Computed values

## Sc3Zr2In3 (Immm)
r2SCAN results
number of 5p electrons per indium atom in filled states: 2.5
centroid of the occupied In 5p PDOS (EF = 0): -2.20 eV

## SmMnSbO (P4/nmm)
r2SCAN results
mean Bader charge on samarium atoms: 2.06 e
mean Bader charge on manganese atoms: 0.62 e
mean Bader charge on antimony atoms: -1.27 e
mean Bader charge on oxygen atoms: -1.40 e

## FrNi(SeO4)2 (P-1)
r2SCAN+U results
hole effective mass mh* at 15° from [010]: 4.7 m_0
hole effective mass at 26° from [10−1]: 8.6 m_0
hole effective mass at 20° from [1−11]: 31 m_0

## C10H10Cl2CuN2 (P21/c)
r2SCAN+rVV10 results
theoretical energy band gap: 1.54 eV

## Sc2MgTi (P4/mmm)
r2SCAN results
interband part of Im ε(ω) at a photon energy of 3 eV: 10
interband part of Im ε(ω) at a photon energy of 5 eV: 4.2

## Ba4NpHf3O12 (Im-3m)
r2SCAN shifted to the HSE06 gap results
long-wavelength refractive index: 1.97
ε∞: 3.87
RI at 589 nm: 2.00
V-number: 43
photon energy hν at the 1 per micron onset of direct absorption: 4.04 eV
theoretical absorption onset relative to the band gap: 0.42 eV

## LiCdAsS4 (I-4)
r2SCAN+rVV10 results
basal-plane hole effective mass: 1.2 m_0
mh* along c: 1.4 m_0

## CuAuSeS3 (P21/m)
r2SCAN results
E_form: -0.10 eV/atom